First-principles data

[ωB97X-D3(BJ)] WO(NH2)F3 + NH3 → WO(NH2)2F2 + HF (gas-phase protonolysis): length of the newly formed W–N bond in the first product = 1.92 angstrom, Mayer bond index for the W-N bond formed in the first product = 1.26, Hirshfeld charge q(W) in the first product = 0.84 e, r_H–F (new bond in product 2) = 0.93 angstrom, Mayer bond order (MBO) of the newly formed H–F bond in the second product = 0.97